Calculated properties

With the study of doping limits (r2SCAN, against HSE06's band edges), we obtain for strontium orthostannate (P4_2/ncm) a Fermi-level limit for hole doping, measured upward from the top of the valence band of 0.95 eV.
Calculations on tetradymite-type Sb2Te2Se (R-3m) with the study of doping limits (r2SCAN+rVV10, against HSE06's band edges) yield a Fermi-level limit for hole doping, measured upward from the top of the valence band of -0.19 eV and an n-type Fermi-level pinning position below the conduction band edge of 0.10 eV.
Calculations on magnesium germanium arsenide (I-42d) with the study of doping limits (r2SCAN, against HSE06's band edges) yield a Fermi-level limit for hole doping, measured upward from the top of the valence band of 0.15 eV and an n-type Fermi-level pinning position below the conduction band edge of 0.10 eV.
Calculations on orthorhombic MgGeN2 (Pna21) with the study of doping limits (r2SCAN, against HSE06's band edges) yield a Fermi-level limit for hole doping, measured upward from the top of the valence band of 1.15 eV and an n-type Fermi-level pinning position below the conduction band edge of 0.73 eV.
Calculations on kesterite Cu2ZnSiS4 (I-4) with the study of doping limits (r2SCAN, against HSE06's band edges) yield a Fermi-level limit for hole doping, measured upward from the top of the valence band of 0.32 eV, an n-type Fermi-level pinning position below the conduction band edge of 1.58 eV and a lower of the two doping limits, each measured into the gap from its band edge of 0.32 eV.
Calculations on HgMg2Se3 (Cmc2_1) with the study of doping limits (r2SCAN, against HSE06's band edges) yield a Fermi-level limit for hole doping, measured upward from the top of the valence band of 0.37 eV, an n-type Fermi-level pinning position below the conduction band edge of -0.06 eV and a lower of the two doping limits, each measured into the gap from its band edge of -0.06 eV.
Calculations on Cu2GeTe2S (Cmc2_1) with the study of doping limits (r2SCAN, against HSE06's band edges) yield a Fermi-level limit for hole doping, measured upward from the top of the valence band of -0.56 eV.
With the study of doping limits (r2SCAN+rVV10, against HSE06's band edges), we obtain for Hg3TeS2 (C2) a Fermi-level limit for hole doping, measured upward from the top of the valence band of -0.29 eV, an n-type Fermi-level pinning position below the conduction band edge of 0.21 eV and a lower of the two doping limits, each measured into the gap from its band edge of -0.29 eV.
Calculations on Nb4Bi4PbCaO18 (Cm) with the study of doping limits (r2SCAN, against HSE06's band edges) yield a Fermi-level limit for hole doping, measured upward from the top of the valence band of 1.68 eV and an n-type Fermi-level pinning position below the conduction band edge of 1.09 eV.
With the study of doping limits (r2SCAN, against HSE06's band edges), we obtain for SnMg3Cs2P4 (Ibam) a Fermi-level limit for hole doping, measured upward from the top of the valence band of 0.31 eV and an n-type Fermi-level pinning position below the conduction band edge of 0.47 eV.
Calculations on SnZr3O8 (P1) with the study of doping limits (r2SCAN, against HSE06's band edges) yield a Fermi-level limit for hole doping, measured upward from the top of the valence band of 1.25 eV and an n-type Fermi-level pinning position below the conduction band edge of 0.67 eV.
With the study of doping limits (r2SCAN, against HSE06's band edges), we obtain for Ag2CdSiS4 (Pmn21) a Fermi-level limit for hole doping, measured upward from the top of the valence band of 0.15 eV and an n-type Fermi-level pinning position below the conduction band edge of 0.87 eV.
With the study of doping limits (r2SCAN, against HSE06's band edges), we obtain for Ta3NdO9 (P2_1/m) a Fermi-level limit for hole doping, measured upward from the top of the valence band of 2.22 eV.
With the study of doping limits (r2SCAN, against HSE06's band edges), we obtain for MgZnO2 (Pna21) a Fermi-level limit for hole doping, measured upward from the top of the valence band of 0.20 eV and an n-type Fermi-level pinning position below the conduction band edge of -1.10 eV.
Calculations on copper magnesium tin selenide (I-42m) with the study of doping limits (r2SCAN+rVV10, against HSE06's band edges) yield a Fermi-level limit for hole doping, measured upward from the top of the valence band of 0.12 eV and an n-type Fermi-level pinning position below the conduction band edge of 0.364 eV.
With the study of doping limits (r2SCAN, against HSE06's band edges), we obtain for In5P3Te3 (Cm) a Fermi-level limit for hole doping, measured upward from the top of the valence band of 0.87 eV and an n-type Fermi-level pinning position below the conduction band edge of -0.46 eV.
With the study of doping limits (r2SCAN, against HSE06's band edges), we obtain for CdAlSbSe (Pmn21) a Fermi-level limit for hole doping, measured upward from the top of the valence band of 0.12 eV and an n-type Fermi-level pinning position below the conduction band edge of 0.13 eV.
With the study of doping limits (r2SCAN+rVV10, against HSE06's band edges), we obtain for ScBiTe3 (P2/m) a Fermi-level limit for hole doping, measured upward from the top of the valence band of 0.15 eV and an n-type Fermi-level pinning position below the conduction band edge of -0.18 eV.
With the study of doping limits (r2SCAN, against HSE06's band edges), we obtain for HgAg2GeSeS3 (Pc) a Fermi-level limit for hole doping, measured upward from the top of the valence band of 0.37 eV and an n-type Fermi-level pinning position below the conduction band edge of 0.272 eV.
With the study of doping limits (r2SCAN, against HSE06's band edges), we obtain for Zr5SrRa4O15 (R-3m) a Fermi-level limit for hole doping, measured upward from the top of the valence band of 1.06 eV.
Calculations on SnSrK2Te4 (P2_12_12) with the study of doping limits (r2SCAN+rVV10, against HSE06's band edges) yield a Fermi-level limit for hole doping, measured upward from the top of the valence band of 0.34 eV and an n-type Fermi-level pinning position below the conduction band edge of 0.65 eV.
Calculations on Be4CdTe5 (I-4) with the study of doping limits (r2SCAN, against HSE06's band edges) yield a Fermi-level limit for hole doping, measured upward from the top of the valence band of -0.67 eV, an n-type Fermi-level pinning position below the conduction band edge of 0.93 eV and a lower of the two doping limits, each measured into the gap from its band edge of -0.67 eV.
Calculations on B1 thallium chloride with the study of doping limits (r2SCAN+rVV10, against HSE06's band edges) yield a Fermi-level limit for hole doping, measured upward from the top of the valence band of 0.03 eV.